Task: estimate the HSE06 result for Mn on Zn's site in wurtzite ZnO [P63mc] (charge +1, spin 2, about Cs symmetry, nucleus: O with 1 Mn at 1.90 Å and 3 Zn at 2.02 to 2.07 Å, 1.9 Å from the atom with the most spin).
Answer: oxygen-17 hyperfine interaction tensor eigenvalue closest to zero -0.56 MHz, ¹⁷O principal hyperfine coupling constant (middle by magnitude) -7.88 MHz, principal component of A(¹⁷O) with the largest absolute value -9.18 MHz and core-polarization contribution to the ¹⁷O isotropic hyperfine coupling constant 0.74 MHz

Q: What does r²SCAN + Boltzmann transport with a constant relaxation time give for Ni$_4$B$_3$ [C2/c, monoclinic] (r2SCAN structure, axes b < a < c) (remark: this method missed its lab check on Hall coefficients for a constant mean free path; a component's sign depends on the scattering that is assumed)?
A: The ordinary R$_H$ at 295 K (low-field limit, directional average, negative if electron-like) is 0.664 ×10⁻¹⁰ m³/C.

Task: estimate the r²SCAN-D4/SMD//B3LYP-D4 result for the aqueous cleavage of the In-O bond of In(OH)2(H2O)-OGa(OH)2(H2O) (a cluster model of an oxide of In, Ga, Zn or Sn, such as IGZO or ITO) by HF (3 further explicit waters, etchant at 1 mol/L, a path on which the metal first binds the new group) (remark: this method missed its lab check; includes the metal's uptake of water; the metal may hold too few waters; forms with a further bridge, which can be much lower, were left out).
Answer: reactant-complex free energy at 25 °C, referenced to the free reactants -74.9 kJ/mol, relative Gibbs free energy of TS1 (In-F bond making, In-O bond breaking, 25 °C, separated reactants = 0) -38.4 kJ/mol, G(intermediate) − G(separated reactants) at 25 °C (bond intact, new non-aqua ligand on the metal) -81.5 kJ/mol, Gibbs free energy of TS2 (In–O bond cleavage) relative to the separated reactants at 25 °C -43.2 kJ/mol and Gibbs free energy of the product complex relative to the separated reactants at 25 °C -62.4 kJ/mol

Task: estimate the ωB97M-V/C-PCM//B3LYP-D4 result for the HF + Si(OH)(CH$_2$SiH$_3$)$_3$ reaction yielding SiH$_3$(CH$_3$) + SiF(OH)(CH$_2$SiH$_3$)$_2$ in water (undissociated molecules at 1 mol/L in pure water, no explicit solvent) (remark: checked against only a few measurements).
Answer: Gibbs free energy of reaction at 25 °C -142.0 kJ/mol

Q: What does r²SCAN+rVV10 give for the band of the rock of CH3 bonded to Si (mixed with the motion of the slab's own bonds; antisymmetric Si-C stretch of CH3 bonded to Si; the 3rd highest in wavenumber of 3 such; one mode per cell) at the reacting site after the step O-H* + O-SiMe2(NMe2)* → (O)2SiMe2* + HNMe2 (earlier: SiMe2(NMe2)2 binds at O-H and loses NMe2 as HNMe2) on amorphous SiO$_2$ surface with 4.1 OH groups per nm² (1.5 nm² cell) (remark: one small patch, and a learned potential made the glass; the product may have lower forms; less sure, as it couples to atoms that were held)?
A: The contribution of the assigned motion to the band is 44 %.

Q: What does ωB97M-V//r²SCAN+rVV10 give for tricarbonyl(1,3-cyclohexadiene)ruthenium adsorbed on diamond(100)-(2×1), with one H on each dimer atom (coverage 0.99 per nm², intact) (remark: not checked against measurements)?
A: The adsorption energy, defined as E(adsorbate/surface) − E(surface) − E(free adsorbate) is -0.64 eV.

Q: What does DD-PBE0 on HSE06 geometries give for Fe substituting for Ga (Fe$_\text{Ga}$) in InGaZnO$_4$ [P2/m, monoclinic] (Ga and Zn ordered in rows, charge 0, spin 5/2, about Cs symmetry, nucleus: In with 6 O at 2.15 to 2.21 Å, 3.62 Å from the atom with the most spin, mean of 2 alike)?
A: The ¹¹⁵In nuclear quadrupole coupling constant is 152 MHz and the atomic spin population (Voronoi partitioning) is 0.002 electrons.

Task: estimate the LDA on r²SCAN+rVV10 geometries result for a free-standing (010) slab of polar orthorhombic (Pca21) ZrO$_2$ with 6 cation layers (polar axis c, at +3% biaxial strain, bare) (remark: not checked against measurements).
Answer: energy of the equally strained parent crystal relative to the unstrained bulk monoclinic (P21/c) phase 153.8 meV per cation

Task: estimate the optB88-vdW//rev-vdW-DF2 result for the reaction TiBr* + H* → Ti* + HBr* on Si-terminated TiSi(210) (axes b < c < a) (remark: the same calculation in rev-vdW-DF2 missed its lab check; no saddle, and the path may rise further).
Answer: energy of the highest point on the proposed path relative to the reactants adsorbed separately 2.47 eV

Q: What does harmonic transition-state theory on rev-vdW-DF2 give for the loss of one Cl atom from adsorbed BH$_2$Cl to the Mo(110) surface, leaving BH$_2$* and Cl* (remark: this method missed its lab check on barriers; the saddle has no imaginary mode on a rigid slab)?
A: The log10(k$_f$/s⁻¹) at 200 °C is 11.5, the log10(k$_f$/s⁻¹) at 300 °C is 11.8, the log10(k$_f$/s⁻¹) at 400 °C is 12.0, the log10(k$_{rev}$/s⁻¹) at 300 °C, per site at unit coverages is 3.0 and the base-10 logarithm of the reactive sticking coefficient at 300 °C is 0.0.

Task: estimate the RPBE//rev-vdW-DF2 result for the loss of one H atom from adsorbed CH$_3$C(CH)CH$_3$ to the Ru(0001) surface, leaving CH$_3$C(C)CH$_3$* and H*.
Answer: forward activation barrier from the adsorbed reactant 0.09 eV

Q: What does DD-PBE0 + transition-state theory with r²SCAN prefactors give for H at an interstitial site in amorphous In-Ga-Zn oxide (In:Ga:Zn = 2:1:3 at. ratio) (mean over samples) (remark: a learned potential made the glass; the activation energy is too high, to judge by measurements)?
A: The E$_a$(D) of the defect (q = +1, 100–400 °C) is 1.31 eV.

Task: estimate the ωB97M-V//ωB97X-D3(BJ) result for the gas-phase reaction HfCl4 + SiH(OSiH3)3 → HfHCl3 + SiCl(OSiH3)3 (second reactant: a molecular model of a hydride; surface modeled: silica) (remark: another of the model's groups binds in the highest saddle, which may lie too low).
Answer: transmission coefficient κ (Eckart tunneling, highest TS, 100 °C) 1, transmission coefficient κ (Eckart tunneling, highest TS, 200 °C) 1, transmission coefficient κ (Eckart tunneling, highest TS, 300 °C) 1 and transmission coefficient κ (Eckart tunneling, highest TS, 400 °C) 1

Q: What does rev-vdW-DF2//r²SCAN+rVV10 give for the reaction HF(g) → HF(surface, split or whole) on Si0.5Ge0.5(100)-(2×1), with one H on each dimer atom, after adsorbing 1.6 HF per nm² (1.23 nm² cell) (remark: r2SCAN+rVV10 missed its lab check on metals; a rebuilt layer, which a real surface needn't reach; one random arrangement of the alloy)?
A: The mean reaction energy between zero coverage and this coverage is -1.20 eV and the mean energy of reaction for raising the coverage from 0.8 per nm² to this value is -1.33 eV.

Q: What does DD-RSH-CAM give for a Si interstitial defect (Si$_\text{i}$) in InAs (remark: a lower state may be missing; this method missed its lab check)?
A: The maximum stable charge state, q$_{max}$ is 2 e and the lowest stable defect charge state is 0.00 e.

Task: estimate the PBEsol result for sulfur at the coincidence-lattice interface of copper (111) with the nitrogen-terminated (0001) face of WC-type TaN (one solute atom per 0.66 nm², matched at 4:3 surface cells, rotated by 30°, TaN strained by -0.6% and -0.6%) (remark: not checked against measurements; an idealized interface, with no sites tried inside the TaN).
Answer: energy change on moving the solute from a substitutional site in bulk Cu to the most stable segregation site -0.15 eV

Task: estimate the LC-ωPBE-D3(BJ)/SMD//B3LYP-D4 result for the rupture of the Si–N linkage of Si(NH$_2$)$_3$–NHSi(NH$_2$)$_3$ (a molecular model of silicon nitride) by HF and H$_3$O⁺ acting together in water (3 further explicit waters, etchant at 1 mol/L, its parts already together, associative path) (remark: this method missed its lab check).
Answer: reactant-complex free energy at 25 °C, referenced to the free reactants -83.2 kJ/mol, activation free energy from the separated reactants to the first transition state (Si–F bond formation) at 25 °C -61.1 kJ/mol, free-energy difference at 25 °C (first intermediate, an adduct, minus separated reactants) -126.3 kJ/mol, ΔG of TS2 vs. separated reactants (H transfer, 25 °C) -103.7 kJ/mol, ΔG(IM2) relative to isolated reactants (adduct, T = 25 °C) -135.5 kJ/mol and ΔG(isolated reactants → TS3) at 25 °C with the Si-O bond forming in TS3 -84.3 kJ/mol

Task: estimate the r²SCAN+rVV10 result for the etch step *Al + *OH + HF(g) + H2O(g) → *Al-F + H2O(g) + H2O(g) (HF turning OH into H2O, with H2O as the proton's relay) on AlN(0001), with OH on three in four of the top Al atoms and H2O on the rest (1.00 nm² cell) (remark: not checked against measurements; a lower path may exist; other bonds change too; the polar slab has an unscreened field; the surface is metastable, as it has a lower form).
Answer: activation barrier (from an intermediate) 0.68 eV, E$_{TS}$ (relative to separated reactants) -0.88 eV, ΔE‡_rev (adsorbed products → TS) 0.96 eV and overall activation energy (maximum energy rise from any state to any later state, desorption included) 1.42 eV

Task: estimate the LAK with a full core hole on r²SCAN geometries result for an O atom (of a hydroxyl; neighbours Ga at 2.00 Å (which has 6 O), Ga at 2.00 Å (5 O), Ga at 2.32 Å (5 O); H at 1.006 Å; 1.01 Å from the defect) at interstitial H (charge +1; as a hydroxyl; nearest metals Ga at 2.4 Å, Ga at 2.5 Å, Ga at 2.6 Å, Ga at 2.6 Å and Ga at 2.7 Å) in amorphous Ga$_2$O$_3$ (a-Ga$_2$O$_3$) (remark: such values missed their lab check; a learned potential made the glass).
Answer: O K-edge XAS onset shift vs. the same atom in the defect-free structure 1.04 eV and shift in the center of gravity of the O K-edge absorption relative to the same atom without the defect 0.65 eV

Q: What does B3LYP-D4/C-PCM give for the aqueous cleavage of the Ge-Ge bond of Ge(OH)3-GeH3 (a cluster model of germanium) by HF (3 further explicit waters, etchant at 1 mol/L, associative path) (remark: this method missed its lab check; ωB97M-V's barriers for Ge and SiGe are far above those from measured etch rates)?
A: The free energy difference at 25 °C between the two points that fix the ωB97M-V barrier (upper minus lower) is 168.2 kJ/mol.

Q: What does scalar-relativistic Hartree-Fock give for a pair of neutral Li and Ca atoms in vacuum (lowest electronic state found, relative to the separate atoms) (remark: not checked against measurements)?
A: The V(r = 1.3 Å) is 10.28 eV, the V(r = 1.4 Å) is 7.819 eV, the V(r = 1.5 Å) is 6.135 eV, the V(r = 1.6 Å) is 4.940 eV, the V(r = 1.8 Å) is 3.355 eV and the V(r = 2 Å) is 2.308 eV.

Q: What does PBE0-D3(BJ) give for gaseous MgCp2(NCMe) (NCMe: acetonitrile)?
A: The electric dipole moment is 7.91 D, the energy of the highest occupied molecular orbital is -5.47 eV, the calculated E$_{LUMO}$ − E$_{HOMO}$ is 4.68 eV, the ZPE is 560.7 kJ/mol, the standard molar entropy at 298 K is 526 J/(mol K) and the harmonic wavenumber of the strongest infrared band is 781 cm^-1.

Task: estimate the B2GP-PLYP-D3(BJ)//ωB97X-D3(BJ) result for the gas-phase reaction e + ScCl → Cl⁺ + Sc + 2e (remark: not checked against measurements; a ground state's spin is unsure).
Answer: 0 K thermochemical threshold energy 17.36 eV

Task: estimate the r2SCAN result for an O atom (of a hydroxyl; neighbours In at 2.10 Å (which has 5 O), In at 2.24 Å (6 O); H at 0.982 Å; 0.98 Å from the defect) at interstitial H (charge -1; as a hydroxyl; nearest metals In at 2.5 Å, In at 2.5 Å, In at 2.8 Å, In at 3.0 Å and In at 3.1 Å) in amorphous In-Ga mixed oxide with a molar In-to-Ga ratio of 3:1 (remark: such values missed their lab check; a learned potential made the glass; it may ionize in a larger cell; metals trap two of the electrons, and in HSE06 such forms are almost never as stable as charge +1; includes a lasting rearrangement of the glass; the sign means little, as η is near 1).
Answer: ¹⁷O quadrupole coupling constant (C_Q) -5.81 MHz and asymmetry parameter of the nuclear quadrupole interaction 0.94

Q: What does harmonic transition-state theory on rev-vdW-DF2 give for the reaction Ta(NH2)Cl4* → TaCl4* + NH2* on N-terminated ε-TaN(10-11) (remark: this method missed its lab check on barriers)?
A: The log10(k$_{rev}$/s⁻¹) at 300 °C, per site at unit coverages is 1.1.

Task: estimate the PBEsol result for an isolated Pt adatom on Cu(100) under 1.5% biaxial tensile strain (remark: not checked against measurements).
Answer: adatom migration barrier for hopping in the most favourable direction 1.071 eV and activation energy for adatom exchange with a surface atom 0.631 eV

Q: What does B2GP-PLYP-D3(BJ)//ωB97X-D3(BJ) give for gaseous SiCl2(PMe3) (name: dichloro(trimethylphosphine)silicon) (remark: not checked against measurements)?
A: The VIE is 7.72 eV, the adiabatic IE is 6.98 eV, the adiabatic EA is 0.14 eV and the E(neutral) − E(anion) at the anion's equilibrium geometry is 2.09 eV.

Q: What does optB88-vdW//r²SCAN+rVV10 give for the reaction [C4H10O3P]H* + HfCl4 → [C4H10O3P]HfCl3* + HCl at a full inhibitor layer of butylphosphonic acid (bound by BuPO3H2 + OH* → PC4H10O3* + H2O; 3.4 per nm²), less one molecule per cell, on OH-terminated amorphous TiO$_2$ (4.1 OH nm⁻²) (1.46 nm² cell) (remark: not checked against measurements; one patch of a glass that a learned potential made; the reference layer relaxed to a lower form)?
A: The ΔE, separated reactants → adsorbed products is -0.84 eV.

Task: estimate the r²SCAN+SOC result for LaPt [Cmcm, orthorhombic] (r2SCAN structure, axes a < c < b).
Answer: Sharvin conductance per unit area through the (001) plane 0.715 ×10¹⁵ S/m², Sharvin conductance per unit area through the (100) plane 0.583 ×10¹⁵ S/m², Sharvin conductance per unit area through the (010) plane 0.450 ×10¹⁵ S/m², Sharvin conductance per unit area through the (110) plane 0.586 ×10¹⁵ S/m², Sharvin conductance per unit area through the (101) plane 0.696 ×10¹⁵ S/m² and Sharvin conductance per unit area through the (011) plane 0.679 ×10¹⁵ S/m²

Task: estimate the r2SCAN result for Be and Hf co-doped wurtzite AlN (8.33% and 8.33% of cation sites, respectively) (stress-free, one quasi-random Al40Be4Hf4N48 cell) (remark: the same calculation in HSE06 missed its lab check).
Answer: calculated bandgap (counting any defect levels) 3.3 eV

Q: What does harmonic transition-state theory on rev-vdW-DF2 give for splitting of CH$_3$OH* into CH$_3$* + OH* on the mixed aluminum/iridium-terminated IrAl(110) surface (remark: this method missed its lab check on barriers)?
A: The log10(k$_f$/s⁻¹) at 200 °C is -2.0, the log10(k$_f$/s⁻¹) at 300 °C is 0.8, the log10(k$_f$/s⁻¹) at 400 °C is 2.7, the log10(k$_{rev}$/s⁻¹) at 300 °C, per site at unit coverages is -5.2 and the base-10 logarithm of the reactive sticking coefficient at 300 °C is -9.0.

Q: What does rev-vdW-DF2 on r²SCAN+rVV10 geometries give for one triplet O2 molecule in a-Si:H with C_H = 10 at.% (simulation cell: H$_{12}$Si$_{108}$) (at one cell's lowest site, centred 2.51 Å from the nearest atom of the undisturbed glass, closest contact O to H 2.53 Å) (remark: not checked against measurements; a learned potential made the glass; the search can miss sites where the gas takes an electron or reacts; for the intact gas, which may also react with the glass; another electronic state may be lower)?
A: The ΔE$_{sol}$ (free gas → dissolved state, negative if exothermic) is -0.27 eV.